Calculated properties

We ran r2SCAN+rVV10 on a Cd-for-Bi substitution (Cd_Bi) in Au7Ba2Bi (P-4m2, #115) (1-in-4 replacement) and found that its substitution energy is -0.2 eV.